Relaxed structures from a DFT study of MoI4 adsorbed on Si-terminated Mo3Si(110) precovered with 14.8 H per nm²

They can include metastable forms and reference structures, such as a clean host or a free molecule. Learned potentials proposed many of the starting structures, and made any amorphous part.

A slab (H20I4Mo49Si24), relaxed in rev-vdW-DF2 with the first 32 atoms held:
97
Lattice="11.9807 0 0 -3.9936 11.2955 0 0 0 25" pbc="T T F"
Si 5.99 0 6
Si 9.984 1.412 6
Si 1.997 2.824 6
Si 5.99 4.236 6
Si -1.997 5.648 6
Si 1.997 7.06 6
Si 5.99 8.472 6
Si -1.997 9.884 6
Mo 0.499 0.706 6.865
Mo 3.494 0.706 6.865
Mo -0.499 3.53 6.865
Mo 8.486 3.53 6.865
Mo 4.493 6.354 6.865
Mo 7.488 6.354 6.865
Mo 0.499 9.178 6.865
Mo 3.494 9.178 6.865
Mo 7.987 0.706 7.729
Mo 5.99 2.118 7.729
Mo 3.994 3.53 7.729
Mo 1.997 4.942 7.729
Mo 0 6.354 7.729
Mo -1.997 7.766 7.729
Mo 7.987 9.178 7.729
Mo 5.99 10.589 7.729
Mo 1.498 2.118 8.594
Mo 10.483 2.118 8.594
Mo 6.489 4.942 8.594
Mo 9.485 4.942 8.594
Mo 2.496 7.766 8.594
Mo 5.491 7.766 8.594
Mo -1.498 10.589 8.594
Mo 1.498 10.589 8.594
Si 3.985 1.412 9.387
Si 7.983 2.818 9.416
Si 0.001 4.245 9.446
Si 3.98 5.65 9.435
Si 7.982 7.046 9.443
Si 0.016 8.484 9.432
Si 3.995 9.883 9.413
Si -3.989 11.29 9.465
Mo 6.533 0.741 10.32
Mo 9.475 0.67 10.323
Mo 5.447 3.468 10.267
Mo 2.528 3.603 10.333
Mo -1.447 6.444 10.289
Mo -2.547 9.106 10.306
Mo 6.522 9.222 10.322
Mo 1.451 6.294 10.364
Mo 2.018 0.733 11.133
Mo 9.968 3.523 11.128
Mo 7.964 4.916 11.148
Mo 5.967 6.331 11.121
Mo 3.984 7.757 11.139
Mo 0.024 10.607 11.092
Mo 0.023 2.139 11.155
Mo 2.001 9.187 11.153
Mo 4.407 1.968 12.049
Mo 7.542 2.227 12.131
Mo 4.392 10.476 12.074
Mo 0.459 4.773 12.226
Mo 3.517 5.042 12.215
Mo 8.38 7.578 12.196
Mo -0.426 7.951 12.245
Mo 7.573 10.678 12.226
H -0.728 3.218 12.522
H 4.673 6.626 12.504
H 3.346 0.39 12.551
H 0.584 0.982 12.563
H 8.761 3.674 12.584
Si -1.909 5.801 12.64
H 7.188 6.134 12.585
H 3.343 8.915 12.569
H 0.719 9.497 12.551
Si -2.123 9.757 12.613
Si 5.898 4.002 12.703
Si 2.157 2.868 12.843
Si 6.017 8.623 12.847
Si 6.147 0.203 12.927
Si 9.882 1.195 12.896
Si 1.803 6.958 12.863
H -1.079 8.977 13.667
H -3.263 10.411 13.672
H 7.347 1.9 13.83
H 4.551 2.025 13.765
H 4.469 10.574 13.803
H 6.992 11.073 13.806
H -0.251 7.513 13.89
H 8.68 7.283 14.024
H 8.088 7.903 14.017
H 10.081 1.831 14.234
H 5.706 8.109 14.222
H 1.78 11.022 14.294
Mo 2.033 4.97 14.369
I -0.787 4.773 14.929
I 4.819 5.04 14.953
I 1.879 2.237 15.514
I 2.081 6.4 16.742

A slab (H20I4Mo49Si24), relaxed in rev-vdW-DF2 with the first 32 atoms held:
97
Lattice="11.9807 0 0 -3.9936 11.2955 0 0 0 25" pbc="T T F"
Si 5.99 0 6
Si 9.984 1.412 6
Si 1.997 2.824 6
Si 5.99 4.236 6
Si -1.997 5.648 6
Si 1.997 7.06 6
Si 5.99 8.472 6
Si -1.997 9.884 6
Mo 0.499 0.706 6.865
Mo 3.494 0.706 6.865
Mo -0.499 3.53 6.865
Mo 8.486 3.53 6.865
Mo 4.493 6.354 6.865
Mo 7.488 6.354 6.865
Mo 0.499 9.178 6.865
Mo 3.494 9.178 6.865
Mo 7.987 0.706 7.729
Mo 5.99 2.118 7.729
Mo 3.994 3.53 7.729
Mo 1.997 4.942 7.729
Mo 0 6.354 7.729
Mo -1.997 7.766 7.729
Mo 7.987 9.178 7.729
Mo 5.99 10.589 7.729
Mo 1.498 2.118 8.594
Mo 10.483 2.118 8.594
Mo 6.489 4.942 8.594
Mo 9.485 4.942 8.594
Mo 2.496 7.766 8.594
Mo 5.491 7.766 8.594
Mo -1.498 10.589 8.594
Mo 1.498 10.589 8.594
Si 0.014 0.012 9.419
Si 3.994 1.413 9.397
Si 7.989 2.818 9.427
Si 0.003 4.244 9.412
Si 3.981 5.638 9.446
Si 8.003 7.075 9.417
Si 3.99 9.874 9.447
Si -0.01 8.47 9.458
Mo 9.41 0.65 10.313
Mo 5.461 3.48 10.324
Mo 2.524 3.59 10.322
Mo -1.454 6.392 10.33
Mo -2.522 9.099 10.324
Mo 6.521 9.245 10.261
Mo 6.544 0.761 10.351
Mo 1.476 6.342 10.353
Mo -0.003 2.123 11.145
Mo 7.998 4.958 11.099
Mo 6.03 6.355 11.079
Mo 2.018 9.164 11.13
Mo 0.026 10.589 11.119
Mo 2.008 0.708 11.16
Mo 9.97 3.53 11.154
Mo 4.033 7.726 11.181
Mo 4.374 1.974 12.052
Mo 0.426 4.835 12.083
Mo 8.353 7.617 12.124
Mo 7.556 10.733 12.093
Mo 3.619 5.002 12.234
Mo 4.454 10.47 12.159
Mo 7.536 2.2 12.269
Mo -0.499 7.87 12.333
H 0.672 0.986 12.532
H 8.68 3.788 12.514
H 3.252 8.958 12.533
H 0.67 9.396 12.5
H 3.313 0.408 12.559
H -0.619 3.281 12.552
Si 5.982 4.208 12.646
Si 6.074 8.552 12.639
Si -2.165 9.803 12.736
Si 9.878 1.319 12.777
Si -1.944 5.708 12.847
H 4.027 6.696 12.806
Si 6.02 0.175 12.869
Si 2.133 2.989 12.902
Si 1.864 6.912 12.916
H 6.872 3.313 13.713
H 4.774 4.798 13.672
H 0.475 7.809 13.749
H -1.008 8.943 13.653
H 7.267 1.424 13.8
H 4.465 2.046 13.778
H 0.529 4.971 13.808
H -1.081 7.087 13.756
H 3.087 4.766 13.856
H 9.76 5.204 14.235
H 1.723 10.906 14.222
H 1.754 2.53 14.272
H 2.39 7.323 14.254
Mo 7.156 10.162 14.364
I 7.89 7.487 14.991
I 4.437 9.931 15.06
I 10.685 1.542 15.329
I -2.26 10.689 15.44

A slab (H20I4Mo49Si24), relaxed in rev-vdW-DF2 with the first 32 atoms held:
97
Lattice="11.9807 0 0 -3.9936 11.2955 0 0 0 25" pbc="T T F"
Si 5.99 0 6
Si 9.984 1.412 6
Si 1.997 2.824 6
Si 5.99 4.236 6
Si -1.997 5.648 6
Si 1.997 7.06 6
Si 5.99 8.472 6
Si -1.997 9.884 6
Mo 0.499 0.706 6.865
Mo 3.494 0.706 6.865
Mo -0.499 3.53 6.865
Mo 8.486 3.53 6.865
Mo 4.493 6.354 6.865
Mo 7.488 6.354 6.865
Mo 0.499 9.178 6.865
Mo 3.494 9.178 6.865
Mo 7.987 0.706 7.729
Mo 5.99 2.118 7.729
Mo 3.994 3.53 7.729
Mo 1.997 4.942 7.729
Mo 0 6.354 7.729
Mo -1.997 7.766 7.729
Mo 7.987 9.178 7.729
Mo 5.99 10.589 7.729
Mo 1.498 2.118 8.594
Mo 10.483 2.118 8.594
Mo 6.489 4.942 8.594
Mo 9.485 4.942 8.594
Mo 2.496 7.766 8.594
Mo 5.491 7.766 8.594
Mo -1.498 10.589 8.594
Mo 1.498 10.589 8.594
Si 0.007 0.015 9.413
Si 3.993 1.403 9.401
Si 7.992 2.816 9.436
Si 0 4.239 9.417
Si 7.989 7.06 9.441
Si 3.99 9.884 9.441
Si 3.986 5.635 9.461
Si -0.008 8.468 9.455
Mo 9.413 0.655 10.313
Mo 6.541 0.759 10.349
Mo 5.464 3.471 10.299
Mo 2.523 3.586 10.324
Mo 1.479 6.327 10.322
Mo -1.456 6.403 10.319
Mo -2.529 9.098 10.303
Mo 6.534 9.243 10.26
Mo 1.996 0.705 11.142
Mo -0.001 2.126 11.149
Mo 7.997 4.939 11.112
Mo 5.996 6.358 11.126
Mo 3.999 7.771 11.148
Mo 1.995 9.188 11.124
Mo 0.001 10.584 11.136
Mo 9.979 3.529 11.157
Mo 4.366 1.955 12.055
Mo 0.431 4.836 12.088
Mo 7.581 10.743 12.088
Mo 3.611 5.037 12.234
Mo 8.39 7.676 12.158
Mo -0.485 7.878 12.211
Mo 4.442 10.481 12.159
Mo 7.55 2.195 12.283
H 0.696 0.995 12.538
H 8.692 3.797 12.532
H 7.334 6.047 12.527
H 3.269 8.941 12.521
H 0.697 9.344 12.544
H 3.27 0.443 12.562
H -0.619 3.294 12.562
H 4.616 6.628 12.586
Si 6.086 8.614 12.63
Si 5.876 4.048 12.654
Si -2.092 9.771 12.748
Si 9.893 1.315 12.782
Si -1.876 5.746 12.836
Si 6.018 0.167 12.871
Si 2.114 2.983 12.894
Si 1.935 6.873 12.855
H 6.92 3.336 13.721
H 4.726 4.719 13.691
H 7.28 1.437 13.818
H 4.464 2.031 13.78
H 0.528 4.95 13.816
H 3.066 5.435 13.821
H -0.659 7.482 14.038
H -0.192 8.192 14.054
H 9.744 5.262 14.214
H 2.124 7.497 14.203
H 1.722 10.918 14.235
H 1.748 2.495 14.261
Mo 7.171 10.16 14.361
I 7.889 7.508 15.051
I 4.442 9.941 15.054
I -2.148 10.626 15.327
I 10.738 1.51 15.363

A slab (H20I4Mo49Si24), relaxed in rev-vdW-DF2 with the first 32 atoms held:
97
Lattice="11.9807 0 0 -3.9936 11.2955 0 0 0 25" pbc="T T F"
Si 5.99 0 6
Si 9.984 1.412 6
Si 1.997 2.824 6
Si 5.99 4.236 6
Si -1.997 5.648 6
Si 1.997 7.06 6
Si 5.99 8.472 6
Si -1.997 9.884 6
Mo 0.499 0.706 6.865
Mo 3.494 0.706 6.865
Mo -0.499 3.53 6.865
Mo 8.486 3.53 6.865
Mo 4.493 6.354 6.865
Mo 7.488 6.354 6.865
Mo 0.499 9.178 6.865
Mo 3.494 9.178 6.865
Mo 7.987 0.706 7.729
Mo 5.99 2.118 7.729
Mo 3.994 3.53 7.729
Mo 1.997 4.942 7.729
Mo 0 6.354 7.729
Mo -1.997 7.766 7.729
Mo 7.987 9.178 7.729
Mo 5.99 10.589 7.729
Mo 1.498 2.118 8.594
Mo 10.483 2.118 8.594
Mo 6.489 4.942 8.594
Mo 9.485 4.942 8.594
Mo 2.496 7.766 8.594
Mo 5.491 7.766 8.594
Mo -1.498 10.589 8.594
Mo 1.498 10.589 8.594
Si 3.986 1.414 9.39
Si 7.986 2.82 9.417
Si 0.002 4.248 9.442
Si 3.983 5.653 9.438
Si 7.984 7.048 9.442
Si 0.019 8.487 9.435
Si 3.995 9.881 9.403
Si -3.989 11.291 9.465
Mo 6.534 0.748 10.304
Mo 9.473 0.675 10.349
Mo 5.453 3.469 10.266
Mo 2.529 3.606 10.331
Mo -1.442 6.445 10.286
Mo -2.545 9.106 10.307
Mo 6.532 9.226 10.317
Mo 1.454 6.298 10.367
Mo 2.017 0.737 11.132
Mo 0.024 2.146 11.145
Mo 9.976 3.528 11.123
Mo 7.97 4.922 11.145
Mo 5.973 6.335 11.123
Mo 3.992 7.768 11.143
Mo 0.024 10.613 11.097
Mo 2.009 9.197 11.157
Mo 4.404 1.975 12.054
Mo 7.54 2.243 12.12
Mo 4.399 10.489 12.068
Mo 0.461 4.772 12.223
Mo 3.52 5.044 12.213
Mo 8.382 7.577 12.201
Mo -0.427 7.951 12.242
Mo 7.585 10.683 12.22
H -0.731 3.204 12.524
H 4.674 6.629 12.503
H 0.72 9.495 12.549
H 3.336 0.398 12.554
H 0.576 0.992 12.559
H 8.764 3.663 12.578
Si -1.906 5.801 12.639
H 7.196 6.129 12.588
H 3.335 8.906 12.576
Si -2.112 9.761 12.609
Si 5.898 4.006 12.705
Si 2.158 2.874 12.846
Si 6.035 8.606 12.828
Si 6.097 0.2 12.883
Si 1.8 6.958 12.864
Si 9.815 1.121 12.979
H -1.081 8.966 13.668
H -3.249 10.407 13.665
H 4.728 10.976 13.732
H 4.546 2.011 13.772
H 7.501 2.055 13.844
H 7.061 11.142 13.803
H -0.235 7.516 13.887
H 8.686 7.289 14.026
H 8.086 7.907 14.016
H 5.686 8.161 14.22
H 10.058 1.793 14.289
H 1.836 10.993 14.27
Mo 2.031 4.974 14.369
I -0.794 4.774 14.925
I 4.816 5.052 14.955
I 1.874 2.244 15.521
I 2.066 6.409 16.741

A slab (H20I4Mo49Si24), relaxed in rev-vdW-DF2 with the first 32 atoms held:
97
Lattice="11.9807 0 0 -3.9936 11.2955 0 0 0 25" pbc="T T F"
Si 5.99 0 6
Si 9.984 1.412 6
Si 1.997 2.824 6
Si 5.99 4.236 6
Si -1.997 5.648 6
Si 1.997 7.06 6
Si 5.99 8.472 6
Si -1.997 9.884 6
Mo 0.499 0.706 6.865
Mo 3.494 0.706 6.865
Mo -0.499 3.53 6.865
Mo 8.486 3.53 6.865
Mo 4.493 6.354 6.865
Mo 7.488 6.354 6.865
Mo 0.499 9.178 6.865
Mo 3.494 9.178 6.865
Mo 7.987 0.706 7.729
Mo 5.99 2.118 7.729
Mo 3.994 3.53 7.729
Mo 1.997 4.942 7.729
Mo 0 6.354 7.729
Mo -1.997 7.766 7.729
Mo 7.987 9.178 7.729
Mo 5.99 10.589 7.729
Mo 1.498 2.118 8.594
Mo 10.483 2.118 8.594
Mo 6.489 4.942 8.594
Mo 9.485 4.942 8.594
Mo 2.496 7.766 8.594
Mo 5.491 7.766 8.594
Mo -1.498 10.589 8.594
Mo 1.498 10.589 8.594
Si 0.004 0.012 9.412
Si 3.991 1.403 9.405
Si 7.99 2.814 9.435
Si 0.002 4.239 9.421
Si 7.994 7.064 9.431
Si 3.986 5.639 9.45
Si -0.007 8.467 9.458
Si 3.988 9.874 9.451
Mo 9.41 0.652 10.314
Mo 6.536 0.762 10.349
Mo 5.46 3.478 10.299
Mo 2.522 3.587 10.328
Mo 1.487 6.325 10.317
Mo -1.456 6.398 10.316
Mo -2.532 9.099 10.301
Mo 6.526 9.24 10.268
Mo 1.994 0.699 11.143
Mo -0.003 2.116 11.146
Mo 8.001 4.934 11.11
Mo 6.005 6.356 11.097
Mo 2.004 9.171 11.142
Mo 0.006 10.578 11.134
Mo 9.979 3.523 11.158
Mo 4.021 7.734 11.18
Mo 4.369 1.972 12.056
Mo 0.438 4.847 12.09
Mo 8.382 7.673 12.144
Mo 7.569 10.729 12.089
Mo -0.507 7.879 12.209
Mo 4.439 10.479 12.156
Mo 7.55 2.199 12.289
Mo 3.614 5.031 12.26
H 0.69 0.991 12.535
H 8.694 3.796 12.534
H 7.313 6.049 12.507
H 3.256 8.959 12.534
H 0.671 9.363 12.536
H 3.281 0.453 12.554
H -0.603 3.299 12.556
Si 6.061 8.571 12.644
Si 5.886 4.07 12.652
Si -2.1 9.779 12.747
Si 9.893 1.314 12.783
Si -1.875 5.741 12.833
Si 6.017 0.175 12.871
Si 2.143 3.009 12.911
H 3.782 6.709 12.933
Si 1.875 6.919 12.851
H 6.92 3.341 13.722
H 4.83 4.897 13.669
H 7.288 1.448 13.827
H 4.443 2.032 13.784
H 3.036 4.645 13.843
H 0.47 4.883 13.823
H -0.722 7.508 14.035
H -0.162 8.149 14.047
H 9.733 5.263 14.21
H 2.092 7.435 14.241
H 1.72 10.921 14.232
H 1.762 2.519 14.269
Mo 7.164 10.143 14.358
I 7.893 7.496 15.043
I 4.44 9.936 15.055
I -2.152 10.618 15.324
I 10.739 1.501 15.358

A slab (H20Mo48Si24), relaxed in rev-vdW-DF2 with the first 32 atoms held:
92
Lattice="11.9807 0 0 -3.9936 11.2955 0 0 0 25" pbc="T T F"
Si 5.99 0 6
Si 9.984 1.412 6
Si 1.997 2.824 6
Si 5.99 4.236 6
Si -1.997 5.648 6
Si 1.997 7.06 6
Si 5.99 8.472 6
Si -1.997 9.884 6
Mo 0.499 0.706 6.865
Mo 3.494 0.706 6.865
Mo -0.499 3.53 6.865
Mo 8.486 3.53 6.865
Mo 4.493 6.354 6.865
Mo 7.488 6.354 6.865
Mo 0.499 9.178 6.865
Mo 3.494 9.178 6.865
Mo 7.987 0.706 7.729
Mo 5.99 2.118 7.729
Mo 3.994 3.53 7.729
Mo 1.997 4.942 7.729
Mo 0 6.354 7.729
Mo -1.997 7.766 7.729
Mo 7.987 9.178 7.729
Mo 5.99 10.589 7.729
Mo 1.498 2.118 8.594
Mo 10.483 2.118 8.594
Mo 6.489 4.942 8.594
Mo 9.485 4.942 8.594
Mo 2.496 7.766 8.594
Mo 5.491 7.766 8.594
Mo -1.498 10.589 8.594
Mo 1.498 10.589 8.594
Si 0.011 0.011 9.434
Si 3.99 1.408 9.405
Si 7.979 2.823 9.424
Si 0.003 4.243 9.423
Si 7.995 7.064 9.402
Si 3.983 9.869 9.418
Si 3.979 5.638 9.453
Si -0.002 8.461 9.453
Mo 9.405 0.649 10.304
Mo 5.45 3.47 10.33
Mo 2.514 3.579 10.325
Mo -1.427 6.385 10.328
Mo -2.523 9.085 10.305
Mo 6.533 9.273 10.301
Mo 6.53 0.783 10.352
Mo 1.475 6.337 10.364
Mo -0.013 2.097 11.138
Mo 9.963 3.515 11.146
Mo 7.999 4.955 11.101
Mo 6.031 6.354 11.084
Mo 2.02 9.165 11.131
Mo 0.019 10.577 11.103
Mo 1.987 0.691 11.155
Mo 4.042 7.741 11.177
Mo 8.381 7.639 11.988
Mo 4.452 10.487 12.034
Mo 4.365 1.946 12.074
Mo 0.398 4.821 12.108
Mo 7.489 10.651 12.147
Mo 3.601 4.99 12.235
Mo 7.537 2.209 12.304
Mo -0.492 7.879 12.345
H 0.635 0.942 12.509
H 8.67 3.795 12.517
H 3.246 8.97 12.532
H 0.689 9.389 12.5
H 3.303 0.382 12.551
H -0.636 3.27 12.552
Si 5.968 4.21 12.639
Si 9.866 1.26 12.742
Si 6.08 8.532 12.681
Si -2.219 9.761 12.698
Si -1.931 5.711 12.846
H 4.005 6.679 12.786
Si 6.015 0.18 12.857
Si 2.116 2.973 12.897
Si 1.866 6.903 12.922
H 6.849 3.299 13.714
H 4.752 4.774 13.67
H -1.014 9.075 13.653
H 7.308 1.459 13.845
H 4.442 2.014 13.8
H 0.467 4.919 13.836
H -1.145 7.157 13.768
H 0.471 7.754 13.761
H 3.068 4.789 13.859
H 9.61 5.342 14.234
H 2.406 7.339 14.247
H 1.922 10.82 14.202
H 1.739 2.501 14.264
